DFT results

Crystal & Space group & Case & Functional & Electronic density of states near the Fermi level (within about 0.4 eV) [states/eV per atom] \\
\hline
SrCd6ZnAg3 & Amm2 & at 4 GPa & r2SCAN+D3(BJ)-ATM & 0.367 \\